Calculated properties

| Crystal | Symmetry | Theory | Result |
|---|---|---|---|
| TiInRb2I6 | #2 | r2SCAN+U+rVV10 | electric field gradient V_zz at Rb -1.32 ×10²¹ V/m²; EFG asymmetry parameter η at the Rb site 0.71; Rb quadrupolar coupling magnitude 4.27 MHz; highest zero-field quadrupole resonance frequency of the Rb nuclei 2.31 MHz; electric field gradient V_zz at In -1.35 ×10²¹ V/m²; EFG asymmetry parameter η at the In site 0.90 |
| Pt2CuB | Cmcm | r²SCAN | electric field gradient V_zz at Cu 3.54 ×10²¹ V/m²; EFG asymmetry parameter η at the Cu site 0.02; Cu quadrupolar coupling magnitude 18.8 MHz; highest zero-field quadrupole resonance frequency of the Cu nuclei 9.42 MHz; electric field gradient V_zz at B 0.16 ×10²¹ V/m²; EFG asymmetry parameter η at the B site 0.33 |
| PtCu2Au6 | C2/m | r²SCAN | electric field gradient V_zz at Cu 0.87 ×10²¹ V/m²; EFG asymmetry parameter η at the Cu site 0.22; Cu quadrupolar coupling magnitude 4.64 MHz; highest zero-field quadrupole resonance frequency of the Cu nuclei 2.34 MHz |
| Na2SiO3 | #36 | r²SCAN | electric field gradient V_zz at Na 0.52 ×10²¹ V/m²; EFG asymmetry parameter η at the Na site 0.86; Na quadrupolar coupling magnitude 1.31 MHz; highest zero-field quadrupole resonance frequency of the Na nuclei 0.733 MHz; electric field gradient V_zz at Si -4.49 ×10²¹ V/m²; EFG asymmetry parameter η at the Si site 0.73 |
| CoNiRbCl6 | #149 | r2SCAN+U+rVV10 | electric field gradient V_zz at Rb -4.85 ×10²¹ V/m²; EFG asymmetry parameter η at the Rb site 0.00; Rb quadrupolar coupling magnitude 15.7 MHz; highest zero-field quadrupole resonance frequency of the Rb nuclei 7.83 MHz; electric field gradient V_zz at Ni 0.46 ×10²¹ V/m²; EFG asymmetry parameter η at the Ni site 0.00 |
| Cu2AgTeSe4 | #121 | r2SCAN+rVV10 | electric field gradient V_zz at Te 7.71 ×10²¹ V/m²; EFG asymmetry parameter η at the Te site 0.00; electric field gradient V_zz at Se 30.8 ×10²¹ V/m²; EFG asymmetry parameter η at the Se site 0.08 |
| VAmO4 | #70 | r²SCAN | electric field gradient V_zz at V -3.96 ×10²¹ V/m²; EFG asymmetry parameter η at the V site 0.30; V quadrupolar coupling magnitude 4.98 MHz; highest zero-field quadrupole resonance frequency of the V nuclei 1.06 MHz; electric field gradient V_zz at O 2.08 ×10²¹ V/m²; EFG asymmetry parameter η at the O site 0.70 |
| AlZr2Sc | #63 | r²SCAN | electric field gradient V_zz at Sc -0.24 ×10²¹ V/m²; EFG asymmetry parameter η at the Sc site 0.40; Sc quadrupolar coupling magnitude 1.28 MHz; highest zero-field quadrupole resonance frequency of the Sc nuclei 0.270 MHz; electric field gradient V_zz at Zr 2.16 ×10²¹ V/m²; EFG asymmetry parameter η at the Zr site 0.56 |
| InFr4SbCl12 | #123 | r2SCAN+rVV10 | electric field gradient V_zz at Fr -6.72 ×10²¹ V/m²; EFG asymmetry parameter η at the Fr site 0.37; electric field gradient V_zz at In 1.21 ×10²¹ V/m²; EFG asymmetry parameter η at the In site 0.00; In quadrupolar coupling magnitude 22.6 MHz; highest zero-field quadrupole resonance frequency of the In nuclei 3.77 MHz |
| Ta3TiCa4N8 | #166 | r²SCAN | electric field gradient V_zz at Ti -0.96 ×10²¹ V/m²; EFG asymmetry parameter η at the Ti site 0.00; Ti quadrupolar coupling magnitude 5.73 MHz; highest zero-field quadrupole resonance frequency of the Ti nuclei 1.23 MHz; electric field gradient V_zz at Ta 4.03 ×10²¹ V/m²; EFG asymmetry parameter η at the Ta site 0.04 |
| In3Pd4Y2 | #64 | r²SCAN | electric field gradient V_zz at Y 6.30 ×10²¹ V/m²; EFG asymmetry parameter η at the Y site 0.10 |
| ZnAu3Mg5 | #193 | r²SCAN | electric field gradient V_zz at Zn -1.31 ×10²¹ V/m²; EFG asymmetry parameter η at the Zn site 0.00; Zn quadrupolar coupling magnitude 3.86 MHz; highest zero-field quadrupole resonance frequency of the Zn nuclei 1.16 MHz |